Calculated properties

Formula & Symmetry & System & Method & Remark & Nuclear quadrupole coupling constant e²qQ/h of ⁶¹Ni [MHz] & Asymmetry parameter η \\
\hline
monoclinic HfO$_2$ & P2$_1$/c & Ni$_{Hf}$ defect, charge -2, spin 1, about C1 symmetry, nucleus: Ni with 4 O at 1.97 to 2.20 Å, part of the defect and with the most spin & HSE06 & not checked against measurements & 7.26 & 0.76 \\